* rhombohedral Nb$_3$Mo$_3$GaGe (space group R3, no. 146): PBEsol energy of formation -0.29 eV per atom
* kotulskite (PdTe) (space group P63/mmc): LDA energy of formation -0.39 eV per atom [experiment: formation enthalpy = -37.7 kJ/mol (kotulskite, 298.15 K)]
* cubic Ni$_3$AuS (space group Pm-3m, no. 221): SOGGA energy of formation -0.01 eV per atom
* monoclinic Sn$_5$SSe$_4$ (space group C2/m, no. 12): WC energy of formation -0.45 eV per atom
* tetragonal LaOs$_2$Cd$_2$C (space group P4/mmm, no. 123): PBEsol energy of formation 0.13 eV per atom
* VMo3B4 (space group Cmc21), Cmc21 order with 50% unlike pairs: r2SCAN energy of formation -0.60 eV per atom
* rhombohedral Mg$_2$LaTaO$_6$ (space group R3, no. 146): r2SCAN+rVV10 (remark: doubtful: it includes the strain energy of another functional's geometry) energy of formation -3.32 eV per atom
* monoclinic LiAs$_3$O$_8$ (space group C2/m, no. 12): r2SCAN energy of formation -1.40 eV per atom
* tetragonal Ca$_7$Bi$_3$O$_2$ (space group I4/mmm, no. 139): HSE06 energy of formation -1.60 eV per atom
* orthorhombic MnCo (space group Pnma, no. 62): optB88-vdW (remark: doubtful: it includes the strain energy of another functional's geometry) energy of formation -0.04 eV per atom
* Sc2In2AlN5 (space group R3m), R3m order with 12% unlike pairs: PBEsol energy of formation -0.97 eV per atom
* monoclinic Ag$_4$AlGa$_3$Te$_8$ (space group C2, no. 5): r2SCAN energy of formation -0.37 eV per atom
* tetragonal ScCo$_2$Ga$_2$ (space group I4/mmm, no. 139): HSE06 (remark: doubtful: it includes the strain energy of another functional's geometry) energy of formation -0.13 eV per atom
* monoclinic Sn$_3$Cd$_3$S$_2$Te$_4$ (space group Pm, no. 6): r2SCAN (remark: doubtful: it includes the strain energy of another functional's geometry) energy of formation -0.37 eV per atom
* trigonal SnHg$_2$STe$_2$ (space group P-3m1, no. 164): PBEsol energy of formation -0.13 eV per atom
* Ir3Co4 (space group Imm2): SevenNet-0 (machine-learned potential) (remark: not the ground state) energy of formation 0.06 eV per atom
* monoclinic Fe$_2$Pt$_3$Co$_2$ (space group C2/m, no. 12): MACE-MPA-0 (machine-learned potential) energy of formation -0.11 eV per atom
* BaRu2SiP (space group I4mm): r2SCAN-L energy of formation -0.81 eV per atom
* monoclinic Pt$_2$NiAg$_3$ (space group C2/m, no. 12): HSE06 energy of formation 0.05 eV per atom
* Li₂LuNaP₂ (space group P3̄m1): PBEsol energy of formation -0.89 eV per atom
* HfV3Pb2C2 (space group P3m1): PBEsol energy of formation -0.34 eV per atom
* Cs2O (space group Pnma): r2SCAN energy of formation -1.08 eV per atom [experiment: Cs2O (anti-CdCl2 type, R-3m): formation enthalpy = -346 kJ/mol]
* TaNbZn6 (space group P4/mmm): LDA (remark: doubtful: it includes the strain energy of another functional's geometry) energy of formation -0.14 eV per atom
* Nb4TiSe8Te2 (space group P3m1): rev-vdW-DF2 energy of formation -0.82 eV per atom
* Ca2MnBr6 (space group R-3): SCAN (remark: doubtful: it includes the strain energy of another functional's geometry) energy of formation -2.04 eV per atom
* Ca2MnO3Br (space group P4/nmm): rVV10 (remark: not the ground state) energy of formation -2.55 eV per atom
* monoclinic Zn$_2$P$_2$O$_7$ (space group P2$_1$/c, no. 14): r2SCAN energy of formation -2.23 eV per atom [experiment: Zn2P2O7 (C2/c): formation enthalpy = -600 kcal/mol (single crystal, 298.15 K)]
* trigonal LaYGeN$_2$O$_2$ (space group P3m1, no. 156): SevenNet-0 (machine-learned potential) energy of formation -1.71 eV per atom
* tetragonal ScAuAg (space group P4/mmm, no. 123): PET-OMAD-S (machine-learned potential) energy of formation -0.61 eV per atom
* MnPt7 (space group I4/mmm): r2SCAN (remark: doubtful: it includes the strain energy of another functional's geometry) energy of formation -0.26 eV per atom
* tetragonal PtCdIn (space group P4/nmm, no. 129): HSE06 energy of formation -0.48 eV per atom
* NiCuZn2Se4 (space group I-42m): PET-OMat-S (machine-learned potential) energy of formation -0.37 eV per atom